With HSE06 hybrid DFT, we obtain for C_i near the a-Al₂O₃/a-InGaZn₄O₇ interface (in a-InGaZn₄O₇, 1.8 Å from interface 1, nearest neighbours 3 O (q = +4) and 1 O + 2 Zn (q = 0)) (remark: one site in one model; one charge is only metastable; the glass itself may hold the carrier; a lower electronic state wasn't relaxed; this method missed its lab check) a Fermi level above the amorphous InGaZn₄O₇ VBM at which charge states +1 and 0 have equal formation energy of 2.83 eV, an E_CBM(a-InGaZn₄O₇) − ε(+1/0) of -0.36 eV, a Fermi level above the amorphous Al₂O₃ VBM at which charge states +1 and 0 have equal formation energy of 2.63 eV and an E_CBM(a-Al₂O₃) − ε(+1/0) of 2.81 eV.
With HISS, we obtain for C on O's site with added H near the interface of amorphous HfO2 on amorphous InGaZn4O7 (0.2 Å into the amorphous HfO2 from interface 1) (remark: one site in one model; the glass itself may hold the carrier; the passivant doesn't stay bonded at the defect; includes a wider rearrangement of the stack; an unsure charge correction; the same calculation in HSE06 missed its lab check) a Fermi level above the amorphous InGaZn₄O₇ VBM at which charge states +7 and +5 have equal formation energy of 2.60 eV.